Calculated properties

Compound	System	Method	Remark	Eth (thermochemical, 0 K) [eV]
dissociative electron ionisation of an isolated RuF2(OH) molecule into RuF(OH)⁺, atomic fluorine and 2 outgoing electrons	-	ωB97M-V//ωB97X-D3(BJ)	not checked against measurements; a ground state's spin is unsure	12.98
the gas-phase dissociative electron attachment e⁻ + SiH3(iPr-amd) → SiH3 + iPr-amd⁻	iPr-amd: N,N'-diisopropylacetamidinato	r2SCAN-D4//ωB97X-D3(BJ)	not checked against measurements	1.74
gas-phase ion-pair formation e⁻ + SnH3(NMe2) → SnH3⁻ + NMe2⁺ + e⁻	-	CCSD(T)//ωB97X-D3(BJ)	not checked against measurements; a ground state's spin is unsure; the ion is taken intact, though it has a lower isomer	9.68
gas-phase dipolar dissociation e⁻ + GeH3(SiH3) → GeH3⁻ + SiH3⁺ + e⁻	-	CCSD(T)//ωB97X-D3(BJ)	not checked against measurements	9.59